Calculated properties

tetragonal FeCoIn (I4mm) by PBEsol (remark: without LO-TO splitting) → highest Γ-point phonon frequency 258 cm^-1
cubic KRbU2O6 (Fm-3m), uniaxial strain ε = +2% along [111] by HSE06 (remark: doubtful: the result may have an error that comes from the set-up or the analysis) → strong-absorption onset (α = 10 μm⁻¹) 6.083 eV, optical reflectance for 589 nm light 11.23 %, real part of the complex refractive index at 589 nm 2.008, 589 nm extinction coefficient 0.000, real part of the complex refractive index at 193 nm 2.784, 193 nm extinction coefficient 0.461
CuAgSb2O4 (P1) by r2SCAN (remark: doubtful) → orientationally averaged effective hole mass (harmonic average) 3.616 m_0
monoclinic NiCo2Se4 (C2/m) by PBEsol → calculated bandgap 0.00 eV
PdPtSe2O6 (P-1) by rMGGAC → electron band mass 1.55 m_0
rhombohedral CsSe3Cl (R3m) by AM05 (remark: doubtful) → orientationally averaged effective hole mass (harmonic average) 3.227 m_0
trigonal CsNaCd2Sb2 (P-3m1), uniaxial strain ε = -3% along [1-100] by r2SCAN (remark: doubtful: the gap is so narrow that the bands may be crossed or inverted) → calculated bandgap 0.09 eV
rhombohedral In2Ga2Al3Sb7 (R3m) by r2SCAN (remark: doubtful: the gap is so narrow that the bands may be inverted) → electron band mass 0.04 m_0
tetragonal Fe4CoPt3 (P4/mmm) by PET-OMat-S (machine-learned potential) → elastic stiffness constant C44 102.2 GPa, νH 0.326, vL (polycrystal) 4.721 km s⁻¹, S-wave velocity of the polycrystalline material 2.397 km s⁻¹, θD^el 337.0 K
orthorhombic CaSc2O4 (Pnma), sheared by +3.6% between the [100] and [010] axes by PBEsol → strain energy 3.523 meV per atom, tangential stress 2.708 GPa
tetragonal Ag4Cd5Al (P4/mmm) by MACE-MPA-0 (machine-learned potential) → G_VRH 11.27 GPa, Hill-averaged Young's modulus 31.81 GPa, elastic stiffness constant C11 81.46 GPa, elastic stiffness constant C12 40.76 GPa, elastic stiffness constant C13 54.80 GPa, elastic stiffness constant C33 73.71 GPa
Sc8AsP3S4 (R-3m) by HISS → density of electronic states g(E) within roughly 0.4 eV on either side of the Fermi level 0.286 states/eV per atom
B20 MnSi, uniaxial strain ε = +1% along [001] by PBEsol → calculated density 6.085 g/cm³, mean nearest-neighbour distance 2.271 Å, minimum first-shell distance around Mn 2.271 Å, maximum distance from Mn to its first-shell neighbors 2.769 Å, average transverse strain -0.224 %; vs measured: unstrained MnSi (cubic, P213): density 5.9 g/cm³
Ta2Ru (C2/m), -1.2% uniaxial strain along [100] by r2SCAN → lattice parameter along the a axis 10.12 Å, b-axis lattice constant 3.192 Å, unit cell dimension c 6.529 Å, calculated density 15.56 g/cm³, mean nearest-neighbour distance 2.688 Å, minimum first-shell distance around Ru 2.684 Å
CaSn4Se5 (R-3m), +1.2% shear strain between [0001] and [11-20] by PET-OMAD-S (machine-learned potential) → strain energy 0.526 meV per atom, tangential stress 0.532 GPa
tetragonal CsKVF2Br4 (I-4m2), in the CsRbVF2Br4 lattice by PBEsol (remark: doubtful) → electron band mass 7.86 m_0